* hexagonal NbReSi (P-62m), Hf substitutional on Nb, 16.7% Hf substitution: PBEsol density of states within about 0.4 eV of the Fermi energy 0.502 states/eV per atom